* wurtzite Al$_{0.86}$B$_{0.14}$N(0001) sandwiched between short-circuited N-terminated MoN(0001) electrodes, 8 cation planes thick, ordered alloy with zigzag chains of the rarer cation, NiAs-type MoN strained to fit the film, abrupt single-domain model, planes counted from the interface that the polarization points away from: r²SCAN+rVV10 (remark: not checked against measurements; the electrode is strained by up to 6.4%; an electrode reconstructed) out-of-plane polar cation-anion offset in cation plane 7 0.53 Å, out-of-plane polar cation-anion offset in cation plane 8 0.56 Å